First-principles data

Compound & Space group & System & Method & Remark & Result \\
\hline
zinc-blende GaAs & F-43m & Ga on As's site next to Te on As's site, in its lowest form at each charge & HSE06 & - & Ω_rel at q = 0 17.8 Å³; biaxial strain coefficient of the defect formation energy ((001) plane, tensile positive), lowest value over all orientations, charge state 0 -100 meV/%; (dE_f/dε_∥)_max over orientations, (001) biaxial strain, tension positive, q = 0 -75 meV/%; minimum ∂E_form/∂ε over orientations, uniaxial tension along [110] with lateral relaxation, charge state 0 -64 meV/%; strain sensitivity of the defect formation energy under [110] uniaxial tensile stress, signed maximum over orientations (q = 0) -10 meV/% \\
ferroelectric orthorhombic hafnia & - & Ta–H defect pair (Ta(Hf)–H(i)), most stable geometry for each charge state & DD-r²SCAN & not checked against measurements & V_rel (q = -1, E_F = VBM) 2.3 Å³; relaxation volume ΔV_rel of the -1 charge state, Fermi energy at the conduction band edge 0.5 Å³ \\
zinc-blende InP & F-43m & C on P's site next to Sn on In's site, in its lowest form at each charge & HSE06 & - & Ω_rel at q = 0 -23.5 Å³; formation energy sensitivity to equibiaxial tensile strain in the (001) plane for the defect with charge 0, ∂E_form/∂ε 95 meV/%; minimum ∂E_form/∂ε over orientations, uniaxial tension along [110] with lateral relaxation, charge state 0 44 meV/%; strain sensitivity of the defect formation energy under [110] uniaxial tensile stress, signed maximum over orientations (q = 0) 49 meV/% \\
hexagonal lanthana & P-3m1 & Br at an interstitial site (Br(i)), at the lowest point of the migration energy curve & r²SCAN & not checked against measurements & V_rel (q = -1, E_F = VBM) 44.1 Å³; relaxation volume ΔV_rel of the -1 charge state, Fermi energy at the conduction band edge 43.8 Å³ \\
4H-silicon carbide & - & Cl–P defect pair (ClC–PC), most stable geometry for each charge state & HSE06 & not checked against measurements & V_rel (q = -1, E_F = VBM) 26.9 Å³; relaxation volume ΔV_rel of the -1 charge state, Fermi energy at the conduction band edge 26.5 Å³; slope of defect formation energy vs. (001) biaxial tensile strain, charge state -1, Fermi level at VBM -681 meV/%; strain derivative of the defect formation energy for uniaxial stress along [100] (tensile strain positive), charge state -1, E_F at the VBM, minimum over defect orientations -284 meV/%; upper limit over orientations of the formation energy vs. tensile strain slope, uniaxial stress along [100], charge -1, Fermi energy at the valence band edge -240 meV/% \\
zinc-blende ZnS & - & Zn-site Ni (NiZn), most stable geometry for each charge state & DD-r²SCAN & not checked against measurements & V_rel (q = -1, E_F = VBM) -4.5 Å³; relaxation volume ΔV_rel of the -1 charge state, Fermi energy at the conduction band edge -14.4 Å³; slope of defect formation energy vs. (001) biaxial tensile strain, charge state -1, Fermi level at VBM 18 meV/%; strain derivative of the defect formation energy for uniaxial stress along [110] (tensile strain positive), charge state -1, E_F at the VBM, minimum over defect orientations 4 meV/%; upper limit over orientations of the formation energy vs. tensile strain slope, uniaxial stress along [110], charge -1, Fermi energy at the valence band edge 15 meV/% \\
fcc nickel & - & substitutional S (SNi) & PBEsol & the same calculation in RPBE missed its lab check & defect relaxation volume 1.0 Å³; dE_f/dε for biaxial strain in the (111) plane, tension positive -21 meV/%; strain sensitivity of the defect formation energy under [100] uniaxial tensile stress, signed minimum over orientations -8 meV/%; strain derivative of the defect formation energy for uniaxial stress along [100] (tensile strain positive), maximum over defect orientations -2 meV/% \\
palladium monosilicide (PdSi) & Pnma & substitutional Cl (Cl_Pd) in the off-centre configuration & r²SCAN & only metastable, as the same atoms are lower as a pair & point-defect relaxation volume from a 192-site supercell calculation 12.7 Å³; distance from the point-defect atom to the closest silicon atom 2.13 Å; off-center displacement of the Cl defect atom 1.11 Å; QTAIM charge of the Cl defect atom -0.77 e \\
bixbyite indium(III) oxide & - & vanadium at an interstitial site, at the lowest point of the migration energy curve & HSE06 & not checked against measurements & V_rel (q = +3, E_F = VBM) 11.3 Å³; relaxation volume ΔV_rel of the +3 charge state, Fermi energy at the conduction band edge 29.1 Å³ \\
zinc-blende CdTe & F-43m & vacancy of Cd next to interstitial H, in its lowest form at each charge & r²SCAN & not checked against measurements & V_rel (q = +1, E_F = VBM) 8.7 Å³; relaxation volume ΔV_rel of the +1 charge state, Fermi energy at the conduction band edge 21.5 Å³; minimum dE_f/dε over defect orientations for biaxial tensile strain in the (001) plane, q = +1, E_F at the VBM -43 meV/%; biaxial strain coefficient of the defect formation energy ((001) plane, tensile positive), highest value over all orientations, charge state +1, Fermi energy at the valence-band edge 44 meV/%; strain derivative of the defect formation energy for uniaxial stress along [110] (tensile strain positive), charge state +1, E_F at the VBM, minimum over defect orientations -26 meV/%; upper limit over orientations of the formation energy vs. tensile strain slope, uniaxial stress along [110], charge +1, Fermi energy at the valence band edge 35 meV/% \\
zirconium trialuminide (Al3Zr) & Pm-3m & O–vacancy defect pair (O(i)–Vac(Al)) & r²SCAN & probably only metastable against splitting into two defects & point-defect relaxation volume from a 216-site supercell calculation 5.6 Å³; distance from the point-defect atom to the closest aluminum atom 1.78 Å; offset of the O atom from the centre of the vacant lattice site 1.59 Å; QTAIM charge of the O defect atom -1.72 e \\
wurtzite ZnO & P63mc & Li on Zn's site next to S on O's site, in its lowest form at each charge & HSE06 & not checked against measurements & V_rel (q = -1, E_F = VBM) 7.8 Å³; relaxation volume ΔV_rel of the -1 charge state, Fermi energy at the conduction band edge 5.3 Å³; slope of defect formation energy vs. (001) biaxial tensile strain, charge state -1, Fermi level at VBM -66 meV/%; strain derivative of the defect formation energy for uniaxial stress along [100] (tensile strain positive), charge state -1, E_F at the VBM, minimum over defect orientations -21 meV/%; upper limit over orientations of the formation energy vs. tensile strain slope, uniaxial stress along [100], charge -1, Fermi energy at the valence band edge -13 meV/% \\